TiCrRuGa (space group F-43m) by DFT (r2SCAN) → Ti 3d partial density of states at the Fermi level per eV per Ti atom 0.075, Cr 3d partial density of states at the Fermi level per eV per Cr atom 0.057, Ru 4d partial density of states at the Fermi level per eV per Ru atom 0.010, Ga 4s partial density of states at the Fermi level per eV per Ga atom 0.003, Ga 4p partial density of states at the Fermi level per eV per Ga atom 0.005
CuNiI4 (space group C2) by r2SCAN+U+rVV10 → Cu 3d partial density of states at the Fermi level per eV per Cu atom 0.62, Ni 3d partial density of states at the Fermi level per eV per Ni atom 0.16, I 5p partial density of states at the Fermi level per eV per I atom 0.91
SrMg2Al9 (space group R-3m) by DFT (r2SCAN) → Sr 4d partial density of states at the Fermi level per eV per Sr atom 0.55, Al 3p partial density of states at the Fermi level per eV per Al atom 0.33
BaAlGe (space group P-6m2) by DFT (r2SCAN) → Ba 5d partial density of states at the Fermi level per eV per Ba atom 0.76, Al 3p partial density of states at the Fermi level per eV per Al atom 0.32, Ge 4s partial density of states at the Fermi level per eV per Ge atom 0.019, Ge 4p partial density of states at the Fermi level per eV per Ge atom 0.17
La4Sb2N (space group I4/mmm) by r2SCAN+rVV10 → La 5d partial density of states at the Fermi level per eV per La atom 0.86, La 4f partial density of states at the Fermi level per eV per La atom 0.098, Sb 5s partial density of states at the Fermi level per eV per Sb atom 0.005, Sb 5p partial density of states at the Fermi level per eV per Sb atom 0.094, N 2p partial density of states at the Fermi level per eV per N atom 0.068
CrPt2Sn4 (space group R-3m) by DFT (r2SCAN) → Cr 3d partial density of states at the Fermi level per eV per Cr atom 0.49, Pt 5d partial density of states at the Fermi level per eV per Pt atom 0.15, Sn 5s partial density of states at the Fermi level per eV per Sn atom 0.049, Sn 5p partial density of states at the Fermi level per eV per Sn atom 0.30
WMnFe4 (space group F-43m) by DFT (r2SCAN) → W 5d partial density of states at the Fermi level per eV per W atom 0.70, Mn 3d partial density of states at the Fermi level per eV per Mn atom 0.27, Fe 3d partial density of states at the Fermi level per eV per Fe atom 0.52
Ba6TeSe3Cl2 (space group C2/m) by r2SCAN+rVV10 → Ba 5d partial density of states at the Fermi level per eV per Ba atom 0.60, Te 5s partial density of states at the Fermi level per eV per Te atom 0.001, Te 5p partial density of states at the Fermi level per eV per Te atom 0.043, Se 4p partial density of states at the Fermi level per eV per Se atom 0.029, Cl 3p partial density of states at the Fermi level per eV per Cl atom 0.024
Y4GeTe3 (space group Cmmm) by r2SCAN+rVV10 → Y 4d partial density of states at the Fermi level per eV per Y atom 0.61, Ge 4s partial density of states at the Fermi level per eV per Ge atom 0.005, Ge 4p partial density of states at the Fermi level per eV per Ge atom 0.085, Te 5s partial density of states at the Fermi level per eV per Te atom 0.004, Te 5p partial density of states at the Fermi level per eV per Te atom 0.073
Fe2CoRh (space group P4/mmm) by DFT (r2SCAN) → Fe 3d partial density of states at the Fermi level per eV per Fe atom 0.80, Co 3d partial density of states at the Fermi level per eV per Co atom 0.22, Rh 4d partial density of states at the Fermi level per eV per Rh atom 0.31
ThRh2Ga (space group P63/mmc) by DFT (r2SCAN) → Th 6d partial density of states at the Fermi level per eV per Th atom 0.66, Th 5f partial density of states at the Fermi level per eV per Th atom 0.14, Rh 4d partial density of states at the Fermi level per eV per Rh atom 0.29, Ga 4s partial density of states at the Fermi level per eV per Ga atom 0.036, Ga 4p partial density of states at the Fermi level per eV per Ga atom 0.39
Ce3RuSn6 (space group Cmcm) by DFT (r2SCAN) → Ce 5d partial density of states at the Fermi level per eV per Ce atom 0.49, Ce 4f partial density of states at the Fermi level per eV per Ce atom 0.60, Ru 4d partial density of states at the Fermi level per eV per Ru atom 0.85, Sn 5s partial density of states at the Fermi level per eV per Sn atom 0.038, Sn 5p partial density of states at the Fermi level per eV per Sn atom 0.28
Li3Mg2PdO6 (space group C2/m) by DFT (r2SCAN) → Pd 4d partial density of states at the Fermi level per eV per Pd atom 0.99, O 2p partial density of states at the Fermi level per eV per O atom 0.48
ScPd8Bi2 (space group Immm) by DFT (r2SCAN) → Sc 3d partial density of states at the Fermi level per eV per Sc atom 0.33, Pd 4d partial density of states at the Fermi level per eV per Pd atom 0.19, Bi 6s partial density of states at the Fermi level per eV per Bi atom 0.069, Bi 6p partial density of states at the Fermi level per eV per Bi atom 0.41
Sc2ZrRu3 (space group P-3m1) by DFT (r2SCAN) → Sc 3d partial density of states at the Fermi level per eV per Sc atom 0.38, Zr 4d partial density of states at the Fermi level per eV per Zr atom 0.45, Ru 4d partial density of states at the Fermi level per eV per Ru atom 0.38
LaIrAuGe2 (space group P4/nmm) by DFT (r2SCAN) → La 5d partial density of states at the Fermi level per eV per La atom 0.64, La 4f partial density of states at the Fermi level per eV per La atom 0.11, Ir 5d partial density of states at the Fermi level per eV per Ir atom 0.49, Au 5d partial density of states at the Fermi level per eV per Au atom 0.12, Ge 4s partial density of states at the Fermi level per eV per Ge atom 0.036, Ge 4p partial density of states at the Fermi level per eV per Ge atom 0.41
Ag3Zn2 (space group Immm) by DFT (r2SCAN) → Ag 4d partial density of states at the Fermi level per eV per Ag atom 0.038, Zn 3d partial density of states at the Fermi level per eV per Zn atom 0.004
Y3PdSn3 (space group C2/m) by DFT (r2SCAN) → Y 4d partial density of states at the Fermi level per eV per Y atom 0.65, Pd 4d partial density of states at the Fermi level per eV per Pd atom 0.19, Sn 5s partial density of states at the Fermi level per eV per Sn atom 0.012, Sn 5p partial density of states at the Fermi level per eV per Sn atom 0.27
Hf2Zr2Ti3 (space group C2/m) by DFT (r2SCAN) → Hf 5d partial density of states at the Fermi level per eV per Hf atom 0.84, Zr 4d partial density of states at the Fermi level per eV per Zr atom 0.89, Ti 3d partial density of states at the Fermi level per eV per Ti atom 1.10
Ag6CuS4 (space group C2) by DFT (r2SCAN) → Ag 4d partial density of states at the Fermi level per eV per Ag atom 0.16, Cu 3d partial density of states at the Fermi level per eV per Cu atom 0.49, S 3p partial density of states at the Fermi level per eV per S atom 0.65
LaGaN (space group Cmcm) by DFT (r2SCAN) → La 5d partial density of states at the Fermi level per eV per La atom 0.31, La 4f partial density of states at the Fermi level per eV per La atom 0.072, Ga 4s partial density of states at the Fermi level per eV per Ga atom 0.011, Ga 4p partial density of states at the Fermi level per eV per Ga atom 0.22, N 2p partial density of states at the Fermi level per eV per N atom 0.052
La5YMg2 (space group I4/mmm) by DFT (r2SCAN) → La 5d partial density of states at the Fermi level per eV per La atom 1.40, La 4f partial density of states at the Fermi level per eV per La atom 0.13, Y 4d partial density of states at the Fermi level per eV per Y atom 0.83
Mg3RhGa4 (space group C2/m) by DFT (r2SCAN) → Rh 4d partial density of states at the Fermi level per eV per Rh atom 0.35, Ga 4s partial density of states at the Fermi level per eV per Ga atom 0.064, Ga 4p partial density of states at the Fermi level per eV per Ga atom 0.31
LaIr2Al5 (space group Immm) by DFT (r2SCAN) → La 5d partial density of states at the Fermi level per eV per La atom 0.49, La 4f partial density of states at the Fermi level per eV per La atom 0.11, Ir 5d partial density of states at the Fermi level per eV per Ir atom 0.41, Al 3p partial density of states at the Fermi level per eV per Al atom 0.30